Simulation summary

crystal & symmetry & case & theory & electron work function [eV] & observed \\
\hline
Nb2Se3 & P21/m & (010) surface, 6.9 Å film & DFT (PBEsol) & 4.90 & - \\
WRe & - & thin (010)-oriented layer, ≈9-Å-thick layer, film plane {110} in the underlying cubic frame, outermost Re exchanged for Ru & DFT (LDA) & 5.17 & - \\
W2CO & P3m1 & (11-20) surface, 5.9 Å film & DFT (PBE) & 4.30 & - \\
V$_{2}$CAs MAX phase(11$\bar{2}$0) surface & - & 4.6 Å thick layer & DFT (PBEsol) & 4.35 & - \\
IrO2 & - & (001) film, about 10 Å thick & DFT (PBEsol) & 4.99 & - \\
LaRu$_{2}$P$_{2}$(100) surface & I4/mmm & 8.1 Å thick layer & DFT (PBE) & 4.08 & - \\
W3Ge2Si4 & Fmm2 & (010) surface, 20.8 Å film & DFT (PBE) & 4.32 & - \\
Co$_{3}$Ge$_{2}$(11$\bar{2}$0) surface & P$\bar{6}$m2 & 5.8 Å thick layer & DFT (PBEsol) & 4.89 & - \\
Pt$_{2}$Al$_{3}$(10$\bar{1}$0) surface & P$\bar{3}$m1 & 7.3 Å thick layer & DFT (PBEsol) & 4.66 & - \\
Mo$_{3}$InSe$_{3}$(0001) surface & P6$_{3}$/m & 11.1 Å thick layer & DFT (PBE) & 4.30 & - \\
TiTaNbMo$_{3}$(010) surface & Cmm2 & 9.1 Å thick layer & r²SCAN+rVV10 & 4.77 & - \\
1T-rhodium ditelluride(10$\bar{1}$0) surface & P$\bar{3}$m1 & 16.9 Å thick layer & DFT (LDA) & 4.84 & - \\
palladium(001) surface & - & 9.8 Å thick layer & DFT (PBE) & 5.09 & Pd (fcc, Fm-3m): work function = 5.12 eV \\
white tin (tin) & - & (100) facet, 11.9 Å thick layer & DFT (PBE) & 4.04 & work function = 4.4 eV ((100) face) \\
MnP-type palladium monosilicide(001) surface & - & 12.2 Å thick layer & DFT (PBEsol) & 4.62 & - \\
CoFe & - & thin (110)-oriented layer, thickness ~10 Å, Hf replacing the outermost Fe atoms & DFT (PBEsol) & 3.79 & - \\